Calculated properties

HSE06 run on Cd2TeSe (R3m), temperature: 300 finished: phonon thermal conductivity in the direction of highest conductivity at 300 K from HSE06 Boltzmann transport calculations = 5.29 W m-1 K-1, average lattice thermal conductivity without isotope scattering at 300 K from the Boltzmann transport equation using HSE06 = 5.29 W m-1 K-1, four-phonon scattering fraction for heat-carrying phonons at 300 K (BTE, HSE06) = 22.5 %, mean free path above which phonons carry half of the heat at 300 K (Boltzmann transport, HSE06) = 183.4 nm, κL along a at 300 K (HSE06, BTE) = 5.29 W m-1 K-1, b-axis lattice thermal conductivity at 300 K (HSE06, phonon BTE) = 5.29 W m-1 K-1
r2SCAN with independent particles and HSE06's gap, where absorption reaches 1 per μm run on Al2Se5 (C2/m, #12) (remark: by direct transitions alone, 0.48 eV above the indirect gap) finished: photon energy at α = 1 × 10⁴ cm⁻¹ = 2.47 eV